Calculated properties

Calculations on adsorbed CH3CH(CH3)OH → adsorbed CH3C(CH3)OH + adsorbed H on Rh(111) bearing 2.5 Me-amd ligands per nm² (1.57 nm² cell, Me-amd: N,N'-dimethylacetamidinate) with rev-vdW-DF2 yield a stretched C-H bond length in the TS geometry (bond breaking) of 1.59 Å, a rigid-slab imaginary frequency at the first-order saddle point, given as a positive number of 882 1/cm, a Q_ads^TS (Bader, net) of -0.09 e and an E_ZPE(TS) − E_ZPE(IS) of -0.18 eV.
With rev-vdW-DF2, we obtain for the dissociation of adsorbed CH3CH(CH3)OH to adsorbed CH3CH(CH2)OH and H on Ir(111) with 3.1 preadsorbed acetylacetonate ligands per nm² (1.61 nm² cell, acac: acetylacetonate) (remark: the layer has a lower arrangement that the search missed; the layer rearranges into a higher form than its reference, and a lower one may exist; the search may have missed a lower arrangement of the layer) a stretched C-H bond length in the TS geometry (bond breaking) of 1.44 Å, a rigid-slab imaginary frequency at the first-order saddle point, given as a positive number of 879 1/cm, a Q_ads^TS (Bader, net) of 0.09 e and an E_ZPE(TS) − E_ZPE(IS) of -0.14 eV.